Within r²SCAN+rVV10, a neutral C vacancy defect (next to 3 Nb and 3 Ta) in ordered Ta0.75Nb0.25C (R-3m) (periodic cell with 32 atoms) is found to have a density of states within about 0.4 eV of the Fermi energy of 0.333 states/eV per atom. Within HSE06 hybrid DFT, the (11-20) facet of lithium tin nitride Li2SnN2 (P-3m1) (9.8 Å thick) is found to have a valence band maximum below the vacuum level of 5.11 eV. The (010) surface of Nb2AsP (Imm2) (6.8 Å film) was studied in GGA-PBE, where its electron work function equals 4.58 eV. The (110) surface of zinc-blende ZnSe (F-43m) (6.1 Å film) was studied in GGA-PBE, where its mean nearest-neighbor separation equals 2.430 angstrom, its vertical distance between the film's topmost and bottommost nuclei equals 4.340 angstrom and its shortest interatomic distance equals 2.412 angstrom. Within BLYP, the (110) facet of monoclinic Nb6C5 (4.5 Å thick) is found to have a density of states within about 0.2 eV of the Fermi energy of 0.746 states/eV per atom. Within GGA-PBEsol, S substituting for N in Ti2CN (R-3m) (1 in 7) is found to have a substitutional energy of 2.27 eV. Within GGA-PBEsol, the (001) facet of MnAu2 intermetallic (I4/mmm) (8.6 Å thick) is found to have a net magnetization of 1.42 Bohr magnetons per atom. Within SCAN, the (010) surface of Cu2GeSe3 (Cc) (17.6 Å film) is found to have a valence band maximum below the vacuum level of 5.00 eV. Within GGA-PBE, a (100)-oriented slab of manganese arsenide Mn2As (~7 Å thick) is found to have an electron work function of 4.07 eV. Within DFT-LDA, B at a substitutional site in a sheet of C (1.85% B doping) (remark: doubtful: the k-mesh, or the interpolation on it, may be too coarse) is found to have an electron work function of 5.23 eV. Within PBE+D3(BJ), the tantalum sulfide Ta2S5 (C2/m) is found to have a density of states within about 0.4 eV of the Fermi energy of 0.253 states/eV per atom. Within GGA-PBEsol, the (110) facet of Fe2CoNi2 intermetallic (I4/mmm) (5.2 Å thick) is found to have a mean nearest-neighbor separation of 2.433 angstrom, a vertical distance between the film's topmost and bottommost nuclei of 3.588 angstrom and a shortest interatomic distance of 2.411 angstrom. The (100) facet of potassium manganese phosphide KMnP (P4/nmm) (3.8 Å thick) was studied in GGA-PBE (remark: not the ground state), where its electron work function equals 3.29 eV. The (100) facet of FeCoNi intermetallic (I4mm) (6.1 Å thick) was studied in r2SCAN meta-GGA, where its electron work function equals 4.29 eV. the scandium aluminum nitride Sc5AlN6 (C2/m) was studied in GGA-PBE (remark: without LO-TO splitting), where its highest optical phonon frequency at Γ equals 656 1/cm. The (11-20) surface of KLuS2 (R-3m) (6.0 Å film) was studied in GGA-PBEsol, where its CBM depth below vacuum equals 2.32 eV.